## substitutional Cr–V_Al pair diffusion along the Σ3 (111)[11̄0] symmetric tilt grain boundary in CsCl-type IrAl
r²SCAN results
remark: not checked against measurements
defect segregation energy with respect to bulk IrAl (negative = bound): 1.52 eV